Formula; Symmetry; Functional; Remark; Result
HfS6Zr; Pm, #6; r2SCAN+rVV10 and r2SCAN; signs depend on the cell's orientation; "piezoelectric polarisation per unit strain, e11 0.00 C m⁻²; piezoelectric polarisation per unit strain, e12 0.00 C m⁻²; piezoelectric polarisation per unit strain, e13 0.01 C m⁻²; piezoelectric polarisation per unit strain, e15 0.01 C m⁻²; piezoelectric polarisation per unit strain, e24 0.00 C m⁻²; piezoelectric polarisation per unit strain, e26 0.00 C m⁻²"
BCuSSe; I212121, #24; r²SCAN; signs depend on the cell's orientation; "piezoelectric polarisation per unit strain, e14 0.03 C m⁻²; piezoelectric polarisation per unit strain, e25 0.01 C m⁻²; piezoelectric polarisation per unit strain, e36 0.19 C m⁻²"